Calculations on a neutral Ru vacancy in Nb2RuPd5 in Pbam (32-atom cell) with r²SCAN yield a density of states within about 0.4 eV of the Fermi energy of 0.712 states/eV per atom.
Calculations on monoclinic Ga9Ir2 in Pc with r²SCAN yield a density of states within about 0.4 eV of the Fermi energy of 0.205 states/eV per atom.
With r2SCAN+rVV10, we obtain for Pb substituting for In (site 2 of 4) in In4GaAlSb6 in Pmm2 (1 in 8) a density of states within about 0.4 eV of the Fermi energy of 0.403 states/eV per atom.
Calculations on neutral Ca_{Au} in tetragonal Al2AuPtCa in P4/nmm (30-atom cell) with r²SCAN yield a density of states within about 0.4 eV of the Fermi energy of 0.475 states/eV per atom.
With r²SCAN, we obtain for neutral V_{Au} (site 2 of 2) in orthorhombic ordered Zr1.5Ti1.5Au in Pmm2 (32-atom cell) a density of states within about 0.4 eV of the Fermi energy of 1.060 states/eV per atom.
Calculations on a neutral C vacancy (site 1 of 5) in Nb2Si3C5 in P3m1 (40-atom cell) with HSEsol yield a density of states within about 0.4 eV of the Fermi energy of 0.242 states/eV per atom.
With mBEEF, we obtain for neutral Pt_{Pd} in monoclinic InPdPt in C2/m (36-atom cell) a density of states within about 0.4 eV of the Fermi energy of 0.364 states/eV per atom.
With r²SCAN, we obtain for neutral V_{Ge} (site 2 of 2) in tetragonal La8Ge5Sb in I-4 (28-atom cell) a density of states within about 0.4 eV of the Fermi energy of 0.776 states/eV per atom.
Calculations on Na_{Cu} in orthorhombic Cu2GeS3 in Imm2 (10% Na) with r²SCAN yield a density of states within about 0.4 eV of the Fermi energy of 0.113 states/eV per atom.
Calculations on trigonal Sn4S3SeTe4 in P3m1 with rev-vdW-DF2 yield a density of states within about 0.4 eV of the Fermi energy of 0.317 states/eV per atom.
Calculations on P_{S} (next to 1 Mg and 3 Mn) in rhombohedral Mn3CrMg2S8 in R-3m (1 in 16) with PBEsol yield a density of states within about 0.4 eV of the Fermi energy of 0.581 states/eV per atom, a spin polarization around the Fermi energy of -65.05 %, a total spin moment per cell of 19.37 μB and a maximum local spin moment of 2.646 μB.
Calculations on neutral V_{Se} (site 7 of 8) in trigonal Ta2SnPtSe8 in P3m1 (36-atom cell) with r2SCAN+D3(BJ) yield a density of states within about 0.4 eV of the Fermi energy of 0.293 states/eV per atom.
With BLYP, we obtain for Pt substituting for Cu in CoCuAl in P3m1 (25% Pt) a density of states within about 0.4 eV of the Fermi energy of 0.817 states/eV per atom, a spin polarization around the Fermi energy of -37.50 %, a total spin moment per cell of 3.865 μB and a maximum local spin moment of 1.078 μB.
With r2SCAN+rVV10, we obtain for HfSnS2Te2 in P-3m1 (remark: doubtful) a density of states within about 0.4 eV of the Fermi energy of 0.182 states/eV per atom.
Calculations on Se_{O} (site 2 of 2) in six-layer hexagonal RuBaO3 (1 in 18) with PBEsol yield a density of states within about 0.4 eV of the Fermi energy of 0.702 states/eV per atom.
Calculations on N_{S} in rhombohedral In2Pd3S2 in R-3m (1 in 8) with AM05 yield a density of states within about 0.4 eV of the Fermi energy of 0.427 states/eV per atom.
Calculations on triclinic Mg4TeSeS10 in P-1 with PBEsol yield a density of states within about 0.4 eV of the Fermi energy of 0.241 states/eV per atom.
Calculations on In_{Nb} in trigonal NbS in P3m1 (1 in 18) with PBEsol yield a density of states within about 0.4 eV of the Fermi energy of 0.616 states/eV per atom.
Calculations on Sn substituting for Al (next to 6 Rh and 2 Ru) in RuRh5Al6 in Immm (1 in 12) with r²SCAN (remark: doubtful) yield a density of states within about 0.4 eV of the Fermi energy of 0.258 states/eV per atom.
With r²SCAN, we obtain for triclinic WMoP2O8F2 in P-1 a density of states within about 0.4 eV of the Fermi energy of 0.210 states/eV per atom, a spin polarization around the Fermi energy of -28.51 % and a maximum local spin moment of 2.118 μB.
Calculations on triclinic PbGa11Pd2Ru10 in P1 with r²SCAN yield a density of states within about 0.4 eV of the Fermi energy of 0.480 states/eV per atom.
With PBEsol, we obtain for V substituting for Co in D019 WCo3 in P63/mmc (1 in 18) a density of states within about 0.4 eV of the Fermi energy of 0.977 states/eV per atom, a spin polarization around the Fermi energy of 0.52 % and a maximum local spin moment of 0.447 μB.
Calculations on Ga substituting for Al (3-fold site) in Ba2Sr3Al5Sn in P-6m2 (1 in 20) with HSE06 (remark: doubtful) yield a density of states within about 0.4 eV of the Fermi energy of 0.264 states/eV per atom.
Calculations on neutral V_{Zn} (6-fold site) in monoclinic Zn9Ti2La in C2/m (36-atom cell) with HISS yield a density of states within about 0.4 eV of the Fermi energy of 0.298 states/eV per atom, a spin polarization around the Fermi energy of 0.28 %, a total spin moment per cell of 11.86 μB and a maximum local spin moment of 1.484 μB.